With optB86b-vdW, we obtain for a freestanding sheet of As4Br4NbTaV2 (remark: doubtful: it includes the strain energy of another functional's geometry) a mixing energy relative to isostructural VNbAs2Br2 and VTaAs2Br2 sheets of -0.778 meV/atom.